Computed values

amorphous InGaZnO4, O atom (neighbours Ga at 1.88 Å (which has 5 O), Zn at 1.92 Å (4 O), Zn at 1.95 Å (4 O); 3.46 Å from the defect) at an O vacancy (charge +1; the missing O was bonded to 1 Ga and 2 Zn; nearest metals Zn at 1.8 Å, Zn at 2.6 Å, Ga at 3.5 Å, Zn at 3.6 Å and Zn at 3.6 Å); r2SCAN (remark: not checked against measurements; a learned potential made the glass; it may ionize in a larger cell; this form is never the stable one in HSE06); isotropic ¹⁷O hyperfine coupling: -74.0 MHz; principal ¹⁷O hyperfine value (smallest in size): -61.0 MHz; principal ¹⁷O hyperfine value (middle in size): -61.0 MHz; principal ¹⁷O hyperfine value (largest in size): -101 MHz
amorphous Ga2O3, O atom (neighbours Ga at 1.82 Å (which has 4 O), Ga at 1.91 Å (4 O), Ga at 2.05 Å (5 O); 1.87 Å from the defect) at an O vacancy (charge +1; the missing O was bonded to 3 Ga; nearest metals Ga at 1.7 Å, Ga at 2.0 Å, Ga at 2.3 Å, Ga at 3.3 Å and Ga at 3.3 Å); LAK on r²SCAN geometries (remark: not checked against measurements; a learned potential made the glass; this form is never the stable one in HSE06); isotropic ¹⁷O hyperfine coupling: -59.8 MHz; principal ¹⁷O hyperfine value (smallest in size): -48.3 MHz; principal ¹⁷O hyperfine value (middle in size): -48.7 MHz; principal ¹⁷O hyperfine value (largest in size): -82.3 MHz
amorphous In-Ga mixed oxide with a molar In-to-Ga ratio of 1:2, O atom (neighbours Ga at 1.82 Å (which has 3 O), In at 2.13 Å (6 O), In at 2.13 Å (5 O); 2.86 Å from the defect) at an O vacancy (charge +1; the missing O was bonded to 2 In and 1 Ga; nearest metals Ga at 1.7 Å, In at 2.0 Å, In at 2.3 Å, Ga at 3.4 Å and Ga at 3.4 Å); HSE06 on r²SCAN geometries (remark: not checked against measurements; a learned potential made the glass; this form is never the stable one in HSE06); isotropic ¹⁷O hyperfine coupling: -53.6 MHz; principal ¹⁷O hyperfine value (smallest in size): -42.4 MHz; principal ¹⁷O hyperfine value (middle in size): -43.1 MHz; principal ¹⁷O hyperfine value (largest in size): -75.2 MHz
amorphous In-Ga oxide (In:Ga = 3:1), O atom (neighbours In at 2.03 Å (which has 4 O), In at 2.07 Å (5 O), In at 2.20 Å (6 O); 2.48 Å from the defect) at an O vacancy (charge +1; the missing O was bonded to 2 In and 1 Ga; nearest metals Ga at 1.8 Å, In at 2.1 Å, In at 2.7 Å, In at 2.9 Å and In at 3.7 Å); r2SCAN (remark: not checked against measurements; a learned potential made the glass; this form is never the stable one in HSE06); isotropic ¹⁷O hyperfine coupling: -27.3 MHz; principal ¹⁷O hyperfine value (smallest in size): -18.3 MHz; principal ¹⁷O hyperfine value (middle in size): -18.6 MHz; principal ¹⁷O hyperfine value (largest in size): -45.0 MHz
amorphous mixed oxide of indium, gallium and zinc in the atomic proportions 1:4:1, O atom (neighbours Ga at 1.81 Å (which has 3 O), Ga at 1.88 Å (4 O), In at 2.19 Å (5 O); 2.78 Å from the defect) at an O vacancy (charge +1; the missing O was bonded to 3 Ga; nearest metals Ga at 1.7 Å, Ga at 2.1 Å, Ga at 2.4 Å, Ga at 3.4 Å and In at 3.6 Å); r2SCAN (remark: not checked against measurements; a learned potential made the glass; this form is never the stable one in HSE06); isotropic ¹⁷O hyperfine coupling: -44.2 MHz; principal ¹⁷O hyperfine value (smallest in size): -30.3 MHz; principal ¹⁷O hyperfine value (middle in size): -30.7 MHz; principal ¹⁷O hyperfine value (largest in size): -71.6 MHz
amorphous Ga-Zn mixed oxide with a molar Ga-to-Zn ratio of 1:1, O atom (neighbours Ga at 1.85 Å (which has 4 O), Zn at 1.87 Å (4 O), Zn at 1.94 Å (4 O); 2.51 Å from the defect) at interstitial H (charge 0; as H on metal; nearest metals Zn at 1.8 Å, Zn at 1.9 Å, Zn at 3.0 Å, Ga at 3.2 Å and Zn at 3.3 Å); HSE06 on r²SCAN geometries (remark: a learned potential made the glass; the structure isn't a minimum in HSE06; this form is never the stable one in HSE06); isotropic ¹⁷O hyperfine coupling: -24.9 MHz; principal ¹⁷O hyperfine value (smallest in size): -3.9 MHz; principal ¹⁷O hyperfine value (middle in size): -4.3 MHz; principal ¹⁷O hyperfine value (largest in size): -66.5 MHz
amorphous mixed oxide of indium, gallium and zinc in the atomic proportions 1:3:6, O atom (neighbours Zn at 1.82 Å (which has 3 O), Zn at 1.87 Å (3 O), Zn at 1.88 Å (4 O); 3.6 Å from the defect) at an O vacancy (charge +1; the missing O was bonded to 1 Ga and 3 Zn; nearest metals Zn at 1.7 Å, Zn at 1.9 Å, Zn at 2.2 Å, Zn at 2.9 Å and Ga at 2.9 Å); LAK on r²SCAN geometries (remark: not checked against measurements; a learned potential made the glass; this form is never the stable one in HSE06); isotropic ¹⁷O hyperfine coupling: -23.2 MHz; principal ¹⁷O hyperfine value (smallest in size): -16.5 MHz; principal ¹⁷O hyperfine value (middle in size): -16.7 MHz; principal ¹⁷O hyperfine value (largest in size): -36.6 MHz
amorphous In-Ga-Zn oxide (In:Ga:Zn = 1:3:2), O atom (neighbours Ga at 1.91 Å (which has 4 O), Zn at 2.00 Å (4 O), In at 2.16 Å (4 O), Zn at 2.22 Å (4 O); 3.09 Å from the defect) at an O vacancy holding one H (charge 0; as H on metal; the missing O was bonded to 2 In and 1 Ga; nearest metals In at 1.7 Å, In at 2.0 Å, Ga at 2.2 Å, Zn at 3.4 Å and Zn at 3.5 Å); HSE06 on r²SCAN geometries (remark: not checked against measurements; a learned potential made the glass; this form is never the stable one in HSE06); isotropic ¹⁷O hyperfine coupling: -45.1 MHz; principal ¹⁷O hyperfine value (smallest in size): -38.7 MHz; principal ¹⁷O hyperfine value (middle in size): -39.0 MHz; principal ¹⁷O hyperfine value (largest in size): -57.6 MHz
amorphous Ga-Zn mixed oxide with a molar Ga-to-Zn ratio of 1:2, O atom (neighbours Ga at 1.87 Å (which has 3 O), Zn at 1.94 Å (4 O), Zn at 1.95 Å (3 O); 2.6 Å from the defect) at an O vacancy holding one H (charge 0; as H on metal; the missing O was bonded to 2 Ga and 1 Zn; nearest metals Zn at 1.9 Å, Ga at 2.0 Å, Ga at 2.0 Å, Zn at 2.5 Å and Ga at 3.3 Å); LAK on r²SCAN geometries (remark: not checked against measurements; a learned potential made the glass; it may ionize in a larger cell; this form is never the stable one in HSE06); isotropic ¹⁷O hyperfine coupling: -45.6 MHz; principal ¹⁷O hyperfine value (smallest in size): -35.1 MHz; principal ¹⁷O hyperfine value (middle in size): -35.6 MHz; principal ¹⁷O hyperfine value (largest in size): -66.2 MHz
amorphous In-Ga-Zn oxide (In:Ga:Zn = 1:2:1), O atom (neighbours Ga at 1.81 Å (which has 4 O), In at 2.18 Å (5 O), In at 2.18 Å (6 O); 2.78 Å from the defect) at an O vacancy (charge +1; the missing O was bonded to 1 In, 1 Ga and 1 Zn; nearest metals In at 1.9 Å, Zn at 2.0 Å, Ga at 2.7 Å, Zn at 3.4 Å and Ga at 3.5 Å); HSE06 on r²SCAN geometries (remark: not checked against measurements; a learned potential made the glass; it may ionize in a larger cell; this form is never the stable one in HSE06); isotropic ¹⁷O hyperfine coupling: -52.6 MHz; principal ¹⁷O hyperfine value (smallest in size): -45.4 MHz; principal ¹⁷O hyperfine value (middle in size): -45.4 MHz; principal ¹⁷O hyperfine value (largest in size): -67.0 MHz
amorphous In-Zn mixed oxide with a molar In-to-Zn ratio of 1:3, O atom (neighbours Zn at 1.93 Å (which has 4 O), Zn at 1.96 Å (3 O), Zn at 1.98 Å (4 O), In at 2.18 Å (5 O); 2.78 Å from the defect) at interstitial H (charge 0; as H on metal; nearest metals Zn at 1.6 Å, Zn at 1.7 Å, Zn at 2.8 Å, In at 2.9 Å and Zn at 3.4 Å); HSE06 on r²SCAN geometries (remark: a learned potential made the glass; the structure isn't a minimum in HSE06; this form is never the stable one in HSE06); isotropic ¹⁷O hyperfine coupling: -18.3 MHz; principal ¹⁷O hyperfine value (smallest in size): 2.3 MHz; principal ¹⁷O hyperfine value (middle in size): 2.7 MHz; principal ¹⁷O hyperfine value (largest in size): -59.9 MHz
amorphous mixed oxide of indium, gallium and zinc in the atomic proportions 3:2:1, O atom (neighbours Ga at 1.83 Å (which has 2 O), Ga at 1.87 Å (4 O), Ga at 1.90 Å (5 O); 2.84 Å from the defect) at an O vacancy holding one H (charge 0; as H on metal; the missing O was bonded to 2 In and 1 Ga; nearest metals Ga at 1.9 Å, In at 2.0 Å, In at 2.3 Å, Ga at 3.3 Å and Zn at 3.4 Å); HSE06 on r²SCAN geometries (remark: not checked against measurements; a learned potential made the glass; it may ionize in a larger cell; this form is never the stable one in HSE06); isotropic ¹⁷O hyperfine coupling: -60.0 MHz; principal ¹⁷O hyperfine value (smallest in size): -46.9 MHz; principal ¹⁷O hyperfine value (middle in size): -47.5 MHz; principal ¹⁷O hyperfine value (largest in size): -85.7 MHz
amorphous mixed oxide of indium, gallium and zinc in the atomic proportions 3:1:2, O atom (neighbours Zn at 1.84 Å (which has 3 O), Ga at 1.86 Å (3 O), Zn at 2.13 Å (4 O); 2.45 Å from the defect) at an O vacancy (charge +1; the missing O was bonded to 1 In, 1 Ga and 2 Zn; nearest metals Ga at 1.9 Å, Zn at 2.0 Å, Zn at 2.4 Å, In at 2.6 Å and In at 3.4 Å); LAK on r²SCAN geometries (remark: not checked against measurements; a learned potential made the glass; this form is never the stable one in HSE06); isotropic ¹⁷O hyperfine coupling: -49.7 MHz; principal ¹⁷O hyperfine value (smallest in size): -37.3 MHz; principal ¹⁷O hyperfine value (middle in size): -37.8 MHz; principal ¹⁷O hyperfine value (largest in size): -74.0 MHz
amorphous mixed oxide of indium, gallium and zinc in the atomic proportions 1:1:4, O atom (neighbours Zn at 2.00 Å (which has 4 O), Zn at 2.07 Å (4 O), In at 2.09 Å (5 O), In at 2.19 Å (6 O); 3.06 Å from the defect) at an O vacancy (charge +1; the missing O was bonded to 1 In, 1 Ga and 1 Zn; nearest metals In at 1.9 Å, Zn at 2.2 Å, Ga at 2.8 Å, Zn at 3.1 Å and Zn at 3.3 Å); HSE06 on r²SCAN geometries (remark: not checked against measurements; a learned potential made the glass; it may ionize in a larger cell; this form is never the stable one in HSE06); isotropic ¹⁷O hyperfine coupling: -68.1 MHz; principal ¹⁷O hyperfine value (smallest in size): -58.2 MHz; principal ¹⁷O hyperfine value (middle in size): -58.5 MHz; principal ¹⁷O hyperfine value (largest in size): -87.6 MHz
amorphous mixed oxide of indium, gallium and zinc in the atomic proportions 4:1:1, O atom (neighbours In at 2.10 Å (which has 4 O), Zn at 2.13 Å (5 O), In at 2.27 Å (6 O), In at 2.29 Å (4 O); 3.31 Å from the defect) at an O vacancy holding one H (charge 0; as H on metal; the missing O was bonded to 2 In, 1 Ga and 1 Zn; nearest metals Zn at 1.9 Å, In at 1.9 Å, Zn at 2.7 Å, In at 2.7 Å and In at 3.5 Å); HSE06 on r²SCAN geometries (remark: not checked against measurements; a learned potential made the glass; it may ionize in a larger cell; this form is never the stable one in HSE06); isotropic ¹⁷O hyperfine coupling: -69.1 MHz; principal ¹⁷O hyperfine value (smallest in size): -59.0 MHz; principal ¹⁷O hyperfine value (middle in size): -59.2 MHz; principal ¹⁷O hyperfine value (largest in size): -89.2 MHz
amorphous In-Zn mixed oxide with a molar In-to-Zn ratio of 5:1, O atom (neighbours In at 2.10 Å (which has 5 O), In at 2.12 Å (5 O), In at 2.15 Å (6 O); 2.96 Å from the defect) at an O vacancy (charge +1; the missing O was bonded to 3 In; nearest metals In at 1.9 Å, In at 2.0 Å, In at 2.1 Å, In at 3.5 Å and In at 3.8 Å); r2SCAN (remark: not checked against measurements; a learned potential made the glass; it may ionize in a larger cell; this form is never the stable one in HSE06); isotropic ¹⁷O hyperfine coupling: -36.6 MHz; principal ¹⁷O hyperfine value (smallest in size): -28.3 MHz; principal ¹⁷O hyperfine value (middle in size): -28.6 MHz; principal ¹⁷O hyperfine value (largest in size): -52.8 MHz
amorphous In-Ga mixed oxide with a molar In-to-Ga ratio of 1:5, O atom (neighbours Ga at 1.88 Å (which has 4 O), Ga at 1.88 Å (3 O), Ga at 1.97 Å (5 O); 2.94 Å from the defect) at an O vacancy (charge +1; the missing O was bonded to 1 In and 2 Ga; nearest metals Ga at 1.8 Å, Ga at 2.0 Å, In at 2.1 Å, Ga at 3.6 Å and Ga at 3.6 Å); LAK on r²SCAN geometries (remark: not checked against measurements; a learned potential made the glass; this form is never the stable one in HSE06); isotropic ¹⁷O hyperfine coupling: -42.1 MHz; principal ¹⁷O hyperfine value (smallest in size): -32.2 MHz; principal ¹⁷O hyperfine value (middle in size): -32.6 MHz; principal ¹⁷O hyperfine value (largest in size): -61.5 MHz
amorphous In-Zn mixed oxide with a molar In-to-Zn ratio of 1:1, O atom (neighbours Zn at 2.10 Å (which has 4 O), In at 2.11 Å (5 O), In at 2.16 Å (6 O), In at 2.25 Å (5 O); 2.43 Å from the defect) at interstitial H (charge 0; as H on metal; nearest metals Zn at 1.8 Å, Zn at 1.8 Å, In at 2.9 Å, In at 3.0 Å and Zn at 3.2 Å); r2SCAN (remark: a learned potential made the glass; the structure isn't a minimum in HSE06; this form is never the stable one in HSE06); isotropic ¹⁷O hyperfine coupling: -27.3 MHz; principal ¹⁷O hyperfine value (smallest in size): -12.8 MHz; principal ¹⁷O hyperfine value (middle in size): -12.9 MHz; principal ¹⁷O hyperfine value (largest in size): -56.2 MHz
amorphous Ga-Zn mixed oxide with a molar Ga-to-Zn ratio of 5:1, O atom (neighbours Ga at 1.88 Å (which has 4 O), Zn at 2.01 Å (4 O), Ga at 2.05 Å (6 O), Ga at 2.17 Å (4 O); 2.97 Å from the defect) at an O vacancy holding one H (charge 0; as H on metal; the missing O was bonded to 3 Ga and 1 Zn; nearest metals Ga at 1.6 Å, Ga at 1.9 Å, Ga at 2.3 Å, Zn at 2.7 Å and Ga at 3.4 Å); LAK on r²SCAN geometries (remark: not checked against measurements; a learned potential made the glass; this form is never the stable one in HSE06); isotropic ¹⁷O hyperfine coupling: -38.3 MHz; principal ¹⁷O hyperfine value (smallest in size): -30.3 MHz; principal ¹⁷O hyperfine value (middle in size): -30.4 MHz; principal ¹⁷O hyperfine value (largest in size): -54.2 MHz
amorphous mixed oxide of indium, gallium and zinc in the atomic proportions 2:1:1, O atom (neighbours In at 2.15 Å (which has 5 O), In at 2.18 Å (5 O), In at 2.21 Å (6 O), In at 2.22 Å (5 O); 2.6 Å from the defect) at an O vacancy (charge +1; the missing O was bonded to 3 In and 1 Zn; nearest metals In at 2.0 Å, Zn at 2.1 Å, In at 2.3 Å, In at 2.3 Å and In at 3.7 Å); HSE06 on r²SCAN geometries (remark: not checked against measurements; a learned potential made the glass; it may ionize in a larger cell; this form is never the stable one in HSE06); isotropic ¹⁷O hyperfine coupling: -91.0 MHz; principal ¹⁷O hyperfine value (smallest in size): -84.0 MHz; principal ¹⁷O hyperfine value (middle in size): -85.0 MHz; principal ¹⁷O hyperfine value (largest in size): -103 MHz
amorphous In-Ga mixed oxide with a molar In-to-Ga ratio of 1:1, O atom (neighbours Ga at 1.88 Å (which has 4 O), In at 2.12 Å (6 O), In at 2.25 Å (6 O); 1.91 Å from the defect) at an O vacancy (charge +1; the missing O was bonded to 1 In and 2 Ga; nearest metals Ga at 1.7 Å, Ga at 2.0 Å, In at 2.3 Å, In at 3.5 Å and In at 3.5 Å); LAK on r²SCAN geometries (remark: not checked against measurements; a learned potential made the glass; this form is never the stable one in HSE06); isotropic ¹⁷O hyperfine coupling: -67.3 MHz; principal ¹⁷O hyperfine value (smallest in size): -52.2 MHz; principal ¹⁷O hyperfine value (middle in size): -53.0 MHz; principal ¹⁷O hyperfine value (largest in size): -96.6 MHz
amorphous mixed oxide of indium, gallium and zinc in the atomic proportions 2:2:1, O atom (neighbours Ga at 1.80 Å (which has 5 O), Zn at 1.94 Å (4 O), Zn at 1.95 Å (4 O); H at 2.22 Å; 2.22 Å from the defect) at interstitial H (charge 0; as H on metal; nearest metals Zn at 2.0 Å, Zn at 2.1 Å, Ga at 2.8 Å, Zn at 2.9 Å and Ga at 3.0 Å); LAK on r²SCAN geometries (remark: a learned potential made the glass; this form is never the stable one in HSE06); isotropic ¹⁷O hyperfine coupling: -46.8 MHz; principal ¹⁷O hyperfine value (smallest in size): -25.9 MHz; principal ¹⁷O hyperfine value (middle in size): -26.7 MHz; principal ¹⁷O hyperfine value (largest in size): -87.8 MHz
amorphous mixed oxide of indium, gallium and zinc in the atomic proportions 3:1:1, O atom (neighbours In at 2.12 Å (which has 5 O), In at 2.21 Å (4 O), In at 2.23 Å (6 O), In at 2.24 Å (6 O); 2.43 Å from the defect) at an O vacancy holding one H (charge 0; as H on metal; the missing O was bonded to 2 In, 1 Ga and 1 Zn; nearest metals In at 2.0 Å, In at 2.1 Å, In at 2.5 Å, Zn at 2.6 Å and Ga at 3.2 Å); r2SCAN (remark: not checked against measurements; a learned potential made the glass; this form is never the stable one in HSE06); isotropic ¹⁷O hyperfine coupling: -59.8 MHz; principal ¹⁷O hyperfine value (smallest in size): -46.6 MHz; principal ¹⁷O hyperfine value (middle in size): -46.8 MHz; principal ¹⁷O hyperfine value (largest in size): -86.1 MHz
amorphous mixed oxide of indium, gallium and zinc in the atomic proportions 2:3:1, O atom (neighbours Ga at 1.96 Å (which has 3 O), Zn at 1.97 Å (4 O), Ga at 2.03 Å (5 O), In at 2.19 Å (5 O); 2.45 Å from the defect) at an O vacancy (charge +1; the missing O was bonded to 1 In and 2 Ga; nearest metals Ga at 1.8 Å, In at 2.3 Å, Ga at 2.6 Å, Ga at 3.4 Å and Ga at 3.8 Å); LAK on r²SCAN geometries (remark: not checked against measurements; a learned potential made the glass; this form is never the stable one in HSE06); isotropic ¹⁷O hyperfine coupling: -153 MHz; principal ¹⁷O hyperfine value (smallest in size): -140 MHz; principal ¹⁷O hyperfine value (middle in size): -140 MHz; principal ¹⁷O hyperfine value (largest in size): -179 MHz